Computed values

Ba4Pt (space group Pm-3m) | WC | density of states within about 0.2 eV of the Fermi energy: 0.787 states/eV per atom
W5V3 (space group Cmmm) | PBEsol (remark: doubtful) | density of states within about 0.2 eV of the Fermi energy: 0.566 states/eV per atom
Y3Ni2ZnAl3 (space group P-62m) | OFR2 | density of states within about 0.2 eV of the Fermi energy: 0.555 states/eV per atom
Mn2FeCo (space group Amm2) | r2SCAN | density of states within about 0.2 eV of the Fermi energy: 1.261 states/eV per atom
MgRu2CoC (space group P4/mmm) | HSE06 | density of states within about 0.2 eV of the Fermi energy: 0.401 states/eV per atom | Hill shear modulus: 147.8 GPa | isotropic Young's modulus in the Voigt–Reuss–Hill (VRH) scheme: 368.9 GPa | single-crystal elastic constant C11: 547.7 GPa | single-crystal elastic constant C12: 100.4 GPa | single-crystal elastic constant C13: 122.9 GPa
MnSiN2 (space group P6_3/mmc) | r2SCAN+SOC (remark: not the ground state) | density of states within about 0.2 eV of the Fermi energy: 0.113 states/eV per atom | maximum atom-resolved spin moment: 2.912 μ_B | magnitude of the largest atomic orbital magnetic moment: 0.011 μ_B
TaZrSe2 (space group P6_3/mmc) | rev-vdW-DF2 | density of states within about 0.2 eV of the Fermi energy: 0.992 states/eV per atom
MgGa6Al (space group P4/mmm), 7.5 GPa | r2SCAN+rVV10 | density of states within about 0.2 eV of the Fermi energy: 0.327 states/eV per atom